Compound & Symmetry & Method & Remark & Formation energy from the elements [eV/atom] \\
\hline
BeNaSb & P4/nmm & MS2 & doubtful: it includes the strain energy of another functional's geometry & -0.2 \\
Al₂Ga₃N₃Sb₂ & Cm & optB88-vdW & doubtful: it includes the strain energy of another functional's geometry & -0.4 \\
NiPtSi & P4/nmm & PET-OMat-S (machine-learned potential) & - & -0.7 \\
Ag2BiSbS2Cl4 & Amm2 & rev-vdW-DF2 & - & -0.7 \\
PtTa₈ & I4/mmm & r2SCAN & - & -0.2 \\
ordered GaP₀.₂₅As₀.₂₅Sb₀.₅ & Amm2 & LDA & - & -0.2 \\
TiCoRuNb & F4̄3m & r2SCAN & not the ground state & -0.4 \\
C₄H₈N₂Te₄ & C2/m & rVV10 & - & 0.1 \\
Rh4NiPtAl6 & P4/mmm & PET-OMat-S (machine-learned potential) & - & -1.0 \\
Au₃Zr₅ & P4/mmm & MS1 & doubtful: it includes the strain energy of another functional's geometry & -0.5 \\
Nb₂ScLaSi₂ & Ima2 & r²SCAN+SOC & doubtful: it includes the strain energy of another functional's geometry & -0.6 \\
Ta₃NaK₂O₉ & P3̄m1 & PBEsol & - & -2.7 \\
SnIr & R3̄m & LAK & - & 0.2 \\
GaMo₂C & R3m & HSE06 & doubtful: it includes the strain energy of another functional's geometry & -0.1 \\
Y3ScBi4O12 & Pm & PBEsol & - & -2.3 \\
Ge₇Si₆C₃ & R3m & r2SCAN & - & 0.4 \\
SnIn₄Au₃ & P4mm & TPSS & doubtful: it includes the strain energy of another functional's geometry & -0.1 \\
ZnSnSi₂O₆ & R3 & LDA & doubtful: it includes the strain energy of another functional's geometry & -2.4 \\
Ti₂ZnSrN₄ & P4mm & WC & doubtful: it includes the strain energy of another functional's geometry & -1.3 \\
VTlAgF₆ & F4̄3m & PBEsol & - & -2.2 \\
ordered Mg₀.₂Zn₀.₈O & Immm & MS0 & doubtful: it includes the strain energy of another functional's geometry & -1.7 \\
Mo4S6TeSe & P1 & r²SCAN+D3(BJ) & - & -0.9 \\
ordered Mg₀.₅Zn₁.₅PbTe₃ & P3m1 & r²SCAN+D3(BJ) & doubtful: it includes the strain energy of another functional's geometry & -0.5 \\
PtCo₂Fe₄Mn & I4/mmm & HSE06 & doubtful: it includes the strain energy of another functional's geometry & -0.2 \\